Calculations on Nb on Zr's site in monoclinic ZrO2 in P21/c (charge +1, atom: O with 1 Nb at 1.92 Å and 2 Zr at 2.16 to 2.24 Å, 1.9 Å from the defect) with PBEsol ΔSCF on r2SCAN geometries (remark: such values missed their lab check) yield an O 1s BE shift referenced to the same crystallographic site in the pristine host of 0.61 eV and an O 1s core-level shift with respect to the site-averaged pristine bulk value of 0.38 eV.

Calculations on Ru₅Si₃ in Pbam (r2SCAN structure, axes c < a < b) with LAK yield a ρλ along the a axis at constant λ of 20.3 ×10⁻¹⁶ Ω m², a ρ₀λ product along b (constant mean free path approximation) of 25.4 ×10⁻¹⁶ Ω m², a c-axis ρ₀λ figure of merit in the constant-mean-free-path approximation of 10.2 ×10⁻¹⁶ Ω m² and a ρ0λ from the directionally averaged conductivity in the constant-mean-free-path approximation of 16.1 ×10⁻¹⁶ Ω m².

With B2GP-PLYP-D3(BJ)//ωB97X-D3(BJ), we obtain for the gas-phase dissociative ionization e⁻ + InEt2(hmds) → InEt(hmds)⁺ + C2H5 + 2 e⁻ (hmds: bis(trimethylsilyl)amido) (remark: not checked against measurements) a thermodynamic energy threshold E_thr at 0 K of 8.00 eV.

With ωB97M-V//ωB97X-D3(BJ), we obtain for GaF⁺ formation from gas-phase GaFBr (e⁻ + GaFBr → GaF⁺ + Br + 2e⁻) (remark: not checked against measurements) a thermodynamic energy threshold E_thr at 0 K of 11.82 eV.

Calculations on the initial uptake of bis(ethylcyclopentadienyl)ruthenium after the inhibitor butylphosphonic acid (100 Pa; a layer with a one-molecule gap in each cell wherever it stays, which leaves SiOCH with none) on adsorbate-free Cu(111) against model SiOCH (methylated a-SiO₂, 2.8 Si-bound CH₃ and 1.4 OH per square nanometre) (precursor at 10 Pa) with transition-state theory on rev-vdW-DF2//r2SCAN+rVV10 (no better than guessing on published processes) (remark: this method missed its lab check on sticking probabilities; first steps on ideal surfaces, not a film's selectivity; one patch of a glass that a learned potential made; the slab may have a lower form; this approach missed its lab check on selectivity; uptake on Cu(111) is rough; uptake on SiOCH may be too high) yield a log10 of the ratio of the uptake rate on Cu(111) to that on SiOCH at 250 °C of -10.1 and a log10 of the ratio of the uptake rate on Cu(111) to that on SiOCH at 350 °C of -9.0.

With r2SCAN+rVV10, we obtain for SiMe3(NMe2) adsorbed on α-cristobalite SiO2(101) with 2.4 OSiMe3 and 2.4 OH per nm² (coverage 0.61 per nm², intact) (remark: one of several forms of this termination) a net Bader charge of the adsorbate of 0.06 e and a vacuum energy level shift on adsorption of -0.22 eV.

Calculations on the reaction MoCp2Cl2* → MoCpCl2* + (Cp)* on Mo(110) with r2SCAN+rVV10//rev-vdW-DF2 (remark: the same calculation in rev-vdW-DF2 missed its lab check; the path may rise further; it probably has a faster way to split; only an estimate, as no saddle converged; further bonds break past the saddle) yield an energy barrier for the surface reaction from the adsorbed initial state of 0.11 eV and an Ea,app (from the gas-phase reactant) of -3.50 eV.

Calculations on the gas-phase formation of Rh(SiH₃)(CO)₂ and SiH₃CH₂CHCH₂ from Rh(CH₂CHCH₂)(CO)₂ and Si₂H₆ by silylation with transition-state theory with Eckart tunneling on PBE0-D3(BJ)//ωB97X-D3(BJ) (remark: not checked against measurements) yield a common logarithm of the high-pressure limiting rate coefficient in cm³ molecule⁻¹ s⁻¹ at 100 °C of -19.0, a common logarithm of the high-pressure limiting rate coefficient in cm³ molecule⁻¹ s⁻¹ at 200 °C of -18.2, a common logarithm of the high-pressure limiting rate coefficient in cm³ molecule⁻¹ s⁻¹ at 300 °C of -17.6 and a common logarithm of the high-pressure limiting rate coefficient in cm³ molecule⁻¹ s⁻¹ at 400 °C of -17.2.

Calculations on the formation of HCO* and an adsorbed hydrogen atom from CHOH* on silicon-terminated C49-type TiSi₂(021) (Miller indices for a < c < b) with harmonic transition-state theory on rev-vdW-DF2 (remark: this method missed its lab check on barriers) yield a log10 kf(200 °C) in s⁻¹ of 11.1, a log10 kf(300 °C) in s⁻¹ of 11.5, a log10 kf(400 °C) in s⁻¹ of 11.8 and a log10 of the site-normalized backward rate constant in s⁻¹ at unit coverages, 300 °C of 4.6.

Calculations on adsorbed NO on β-Si₃N₄(0001) with surface densities of 6.0 nm⁻² NH₂ and 6.0 nm⁻² NH (coverage 0.67 per nm², intact) with r2SCAN+rVV10 yield a net Bader charge of the adsorbate of -0.11 e, a vacuum energy level shift on adsorption of 0.15 eV and a magnitude of the net Hirshfeld spin moment on the adsorbate of 0.97 Bohr magnetons.

With r2SCAN on r2SCAN+rVV10 geometries, we obtain for a surface O atom (bonded to 3 Al, and to Si of the adsorbate; 0.1 Å below the adsorbate-free surface's top heavy atom; one of 2 alike) beside reacted trisilylamine (split into H8NSi3 (on Al and O) and H (on Al)) on pristine (0001) facet of α-phase Al₂O₃ (coverage 0.73 per nm²) (remark: other products may be lower) a Bader charge on O in the ground state of -1.68 e and a Bader charge on O in the core-hole state, including the charge of the hole of -0.98 e.

Calculations on the reaction RuO4 → RuO3* + O* at a full inhibitor layer of 1,2,4-triazole (bound by triazole → C2H2N3* + ½ H2; 5.4 per nm²) on clean (111) facet of Cu (1.48 nm² cell, gas at 10 Pa) with transition-state theory on rev-vdW-DF2//r2SCAN+rVV10 (remark: not checked against measurements; from a constrained structure, not a true saddle; the inhibitors move aside, over an unknown barrier; the rate leaves out the wait in a deeper state, so may be far too fast; the top may be a constrained point on the way into the layer; with estimated vibrations) yield a log10[k(250 °C)/s⁻¹] for the adsorbed precursor state reacting of 7.4.